Calculated properties

Q: What does r2SCAN give for Cd4Cs3As4 in I4/mmm?
A: The ω_p,mid/ω_p,min is 7.4.

Q: What does r2SCAN give for Bi3Ti3RbTe in R-3m?
A: The ω_p,mid/ω_p,min is 9.7.

Q: What does PBEsol give for Zr4Cs3Se8 in R3m?
A: The ω_p,mid/ω_p,min is 12.3.

Q: What does r2SCAN give for Zr4RaS8 in R3m?
A: The ω_p,mid/ω_p,min is 10.8.

Q: What does r²SCAN+rVV10 give for Cs2Zr3Se6 in Cm?
A: The ω_p,mid/ω_p,min is 11.5.

Task: estimate the r2SCAN result for Sn5Nb3Cs2I in P-6m2.
Answer: ω_p,mid/ω_p,min 13.0

Q: What does PBEsol give for Ba3Pd2Bi2S in P63/mmc?
A: The ω_p,mid/ω_p,min is 13.6.

Q: What does r²SCAN+rVV10 give for Zr4Rb3Se8 in R3m?
A: The ω_p,mid/ω_p,min is 11.5.